Crystal  Space group  System  Method  Remark  Cell spin magnetic moment [μ_B]  Largest local magnetic moment (spin contribution) [μ_B]
Al2CS  R3m  neutral aluminum vacancy (VAl) (3-fold site), simulation box of 28 atoms  PBE+D3(BJ)  -  3  0.223
LiBeAs  P4/nmm  selenium replacing arsenic (SeAs), sublattice concentration 1/8  DFT (PBE)  doubtful  0.106  0.003
MgZn2O3  Imm2  Mn substituting for Zn, 10% Mn  r2SCAN meta-GGA  -  5  4.409
In3GaTeSe3  P3m1  iodine replacing selenium (ISe) (site 1 of 3), sublattice concentration 1/12  PBEsol+D3(BJ)  doubtful  0.002  0.000